Calculated properties

Formula; Space group; System; Theory; Remark; Harmonic frequency ω [1/cm]
α-quartz SiO2; P3_221, no. 154; O vacancy adjacent to a H interstitial, charge -1, C1 symmetry, local vibrational mode: the 2nd highest of 2, in a phonon gap; PBEsol at r2SCAN's lattice; its lab check passed, but had no case like this; 954
Si(110) covered with hydrogen except at the reacting site; -; "band of the symmetric Si-Cl stretch of Cl bonded to Si (mixed with the Si-Si stretch of Si bonded to three Cl and Si; one mode per cell) at the reacting site after the step SiHCl3(g) → SiCl3* + H* (at two bonded surface atoms (bare Si and bare Si)), simulation cell of 1.3 nm²"; DFT-PBEsol; the product may have lower forms; 518